Simulation summary

Within a collision-limit estimate on ωB97M(2)//PBE0-D3(BJ), the gas-phase reaction SnH2(NH2Me) → SnH2 + MeNH2 (remark: not checked against measurements) is found to have a log10 of an upper bound on the high-pressure rate constant in s⁻¹ at 200 °C of 6.3, a log10 of an upper bound on the high-pressure rate constant in s⁻¹ at 300 °C of 8.1 and a log10 of an upper bound on the high-pressure rate constant in s⁻¹ at 400 °C of 9.4.

the gas-phase reaction GeF2Cl2 → GeF2Cl + Cl was studied in a collision-limit estimate on r2SCAN-D4//PBE0-D3(BJ) (remark: not checked against measurements), where its log10 of an upper bound on the high-pressure rate constant in s⁻¹ at 200 °C equals -24.1, its log10 of an upper bound on the high-pressure rate constant in s⁻¹ at 300 °C equals -16.9 and its log10 of an upper bound on the high-pressure rate constant in s⁻¹ at 400 °C equals -11.8.

Within a collision-limit estimate on r2SCAN-D4//PBE0-D3(BJ), the gas-phase reaction ReCp(CO)2(OH2) → ReCp(CO)2 + H2O (remark: not checked against measurements) is found to have a log10 of an upper bound on the high-pressure rate constant in s⁻¹ at 200 °C of 6.3, a log10 of an upper bound on the high-pressure rate constant in s⁻¹ at 300 °C of 8.2 and a log10 of an upper bound on the high-pressure rate constant in s⁻¹ at 400 °C of 9.5.

the gas-phase reaction CrO2Cl2 → CrO2Cl + Cl was studied in a collision-limit estimate on ωB97M-V//PBE0-D3(BJ) (remark: not checked against measurements), where its log10 of an upper bound on the high-pressure rate constant in s⁻¹ at 200 °C equals -11.9, its log10 of an upper bound on the high-pressure rate constant in s⁻¹ at 300 °C equals -6.8 and its log10 of an upper bound on the high-pressure rate constant in s⁻¹ at 400 °C equals -3.2.

Within a collision-limit estimate on PBE0-D3(BJ), the gas-phase reaction Ir(CO)4 → Ir(CO)3 + CO (remark: not checked against measurements) is found to have a log10 of an upper bound on the high-pressure rate constant in s⁻¹ at 200 °C of 2.3, a log10 of an upper bound on the high-pressure rate constant in s⁻¹ at 300 °C of 5.1 and a log10 of an upper bound on the high-pressure rate constant in s⁻¹ at 400 °C of 7.1.

Within a collision-limit estimate on PBE0-D3(BJ), the gas-phase reaction Ga(NMe2)2(OiPr) → Ga(NMe2)2 + OiPr (remark: not checked against measurements) is found to have a log10 of an upper bound on the high-pressure rate constant in s⁻¹ at 200 °C of -20.1, a log10 of an upper bound on the high-pressure rate constant in s⁻¹ at 300 °C of -13.1 and a log10 of an upper bound on the high-pressure rate constant in s⁻¹ at 400 °C of -8.2.

Within a collision-limit estimate on ωB97M-V//PBE0-D3(BJ), the gas-phase reaction GeCl(OiPr)3 → GeCl(OiPr)2 + OiPr (remark: not checked against measurements) is found to have a log10 of an upper bound on the high-pressure rate constant in s⁻¹ at 200 °C of -20.6, a log10 of an upper bound on the high-pressure rate constant in s⁻¹ at 300 °C of -13.3 and a log10 of an upper bound on the high-pressure rate constant in s⁻¹ at 400 °C of -8.2.

Within a collision-limit estimate on CCSD(T)//PBE0-D3(BJ), the gas-phase reaction RhCp(C4H6) → Rh(C4H6) + Cp (C4H6: butadiene) (remark: not checked against measurements) is found to have a log10 of an upper bound on the high-pressure rate constant in s⁻¹ at 200 °C of -29.6, a log10 of an upper bound on the high-pressure rate constant in s⁻¹ at 300 °C of -20.8 and a log10 of an upper bound on the high-pressure rate constant in s⁻¹ at 400 °C of -14.6.

the gas-phase reaction Pd(PMe3)3 → Pd(PMe3)2 + PMe3 was studied in a collision-limit estimate on CCSD(T)//PBE0-D3(BJ) (remark: not checked against measurements), where its log10 of an upper bound on the high-pressure rate constant in s⁻¹ at 200 °C equals 8.9, its log10 of an upper bound on the high-pressure rate constant in s⁻¹ at 300 °C equals 10.5 and its log10 of an upper bound on the high-pressure rate constant in s⁻¹ at 400 °C equals 11.6.

Within a collision-limit estimate on ωB97M-V//PBE0-D3(BJ), the gas-phase reaction CF2Cl2 → CFCl2 + F (remark: not checked against measurements) is found to have a log10 of an upper bound on the high-pressure rate constant in s⁻¹ at 200 °C of -35.0, a log10 of an upper bound on the high-pressure rate constant in s⁻¹ at 300 °C of -25.7 and a log10 of an upper bound on the high-pressure rate constant in s⁻¹ at 400 °C of -19.2.

Within a collision-limit estimate on r2SCAN-D4//PBE0-D3(BJ), the gas-phase reaction TiH3 → TiH2 + H (remark: not checked against measurements) is found to have a log10 of an upper bound on the high-pressure rate constant in s⁻¹ at 200 °C of -11.1, a log10 of an upper bound on the high-pressure rate constant in s⁻¹ at 300 °C of -6.3 and a log10 of an upper bound on the high-pressure rate constant in s⁻¹ at 400 °C of -2.9.

the gas-phase reaction InCl2(NEtMe) → InCl2 + NEtMe was studied in a collision-limit estimate on ωB97M-V//PBE0-D3(BJ) (remark: not checked against measurements), where its log10 of an upper bound on the high-pressure rate constant in s⁻¹ at 200 °C equals -6.0, its log10 of an upper bound on the high-pressure rate constant in s⁻¹ at 300 °C equals -1.5 and its log10 of an upper bound on the high-pressure rate constant in s⁻¹ at 400 °C equals 1.6.

Within a collision-limit estimate on r2SCAN-D4//PBE0-D3(BJ), the gas-phase reaction BF3(PMe3) → BF3 + PMe3 (remark: not checked against measurements) is found to have a log10 of an upper bound on the high-pressure rate constant in s⁻¹ at 200 °C of 9.7, a log10 of an upper bound on the high-pressure rate constant in s⁻¹ at 300 °C of 11.1 and a log10 of an upper bound on the high-pressure rate constant in s⁻¹ at 400 °C of 12.1.

the gas-phase reaction SiH2(OH2) → SiH2 + H2O was studied in a collision-limit estimate on ωB97M-V//PBE0-D3(BJ) (remark: not checked against measurements), where its log10 of an upper bound on the high-pressure rate constant in s⁻¹ at 200 °C equals 9.5, its log10 of an upper bound on the high-pressure rate constant in s⁻¹ at 300 °C equals 10.6 and its log10 of an upper bound on the high-pressure rate constant in s⁻¹ at 400 °C equals 11.4.

the gas-phase reaction SiH3(OSiH3) → SiH2(OSiH3) + H was studied in a collision-limit estimate on PBE0-D3(BJ) (remark: not checked against measurements), where its log10 of an upper bound on the high-pressure rate constant in s⁻¹ at 200 °C equals -23.3, its log10 of an upper bound on the high-pressure rate constant in s⁻¹ at 300 °C equals -16.1 and its log10 of an upper bound on the high-pressure rate constant in s⁻¹ at 400 °C equals -11.1.

Within a collision-limit estimate on CCSD(T)//PBE0-D3(BJ), the gas-phase reaction Hf(OMe)3(OtBu) → Hf(OMe)2(OtBu) + OMe (remark: not checked against measurements) is found to have a log10 of an upper bound on the high-pressure rate constant in s⁻¹ at 200 °C of -34.6, a log10 of an upper bound on the high-pressure rate constant in s⁻¹ at 300 °C of -24.9 and a log10 of an upper bound on the high-pressure rate constant in s⁻¹ at 400 °C of -18.2.